DFT results

* Pd2Ge3 (space group Pnma): optB88-vdW DOS within ~0.4 eV of EF 0.257 states/eV per atom
* Cr2CoB2 (space group P4/mbm), neutral Co vacancy, 40-atom cell: HISS (remark: doubtful: the cells may be in different spin or electronic states, so their differences needn't come from the stated change) DOS within ~0.4 eV of EF 0.098 states/eV per atom, near-EF spin polarization -54.07 %, M_tot per cell 38.83 Bohr magnetons, maximum site-projected spin moment 2.217 Bohr magnetons
* Mg-Mn-Ga compound Mg14MnGa (space group P-6m2, #187), neutral nitrogen at an interstitial site, 48-atom host supercell: HSE06 hybrid DFT maximum site-projected spin moment 4.613 Bohr magnetons
* Nb-W-Mo compound Nb3W2Mo4 (space group P-3m1, #164), (10-10) face, 7.8 Å slab: HSE06 hybrid DFT calculated bandgap 0.0 eV
* Mg-Y-Sc-Al compound MgYScAl (space group F-43m, #216), neutral aluminum antisite on the yttrium site, 32-atom supercell, elemental reference states: r2SCAN meta-GGA ΔEf 1.0 eV
* InB2P2As (space group P3m1), (11-20) surface, 7.0 Å film: HSE06 hybrid DFT CBM depth below vacuum 4.3 eV
* copper gold oxide CuAuO2 (space group I4_122, #98), germanium incorporated on the gold sublattice, 1 out of 8: r2SCAN+SOC DOS within ~0.4 eV of EF 0.451 states/eV per atom
* Ag2VPO6 (space group C2/m): HSE06 hybrid DFT calculated bandgap 2.8 eV
* Sr-Ir-Zn compound SrIr2Zn (space group R-3m, #166), neutral strontium self-interstitial, 32-atom supercell, elemental reference states: DFT (PBEsol) ΔEf 0.5 eV
* Nb-Mn-Ru compound Nb6Mn5Ru (space group Immm, #71), (001) face, 19.4 Å slab: HSE06 hybrid DFT (remark: doubtful: it includes the strain energy of another functional's geometry) surface energy per unit area 3.2 J/m^2
* InAl2As2Sb (space group P3m1), S substituting for As (site 3 of 4), 1 in 12: HSE06 hybrid DFT (remark: doubtful: it includes the strain energy of another functional's geometry) energy of substitution 0.5 eV
* molybdenum mononitride (MoN) (space group P6_3/mmc, #194), tantalum incorporated on the molybdenum sublattice (site 2 of 2), 1 out of 16: r2SCAN meta-GGA energy of substitution -1.9 eV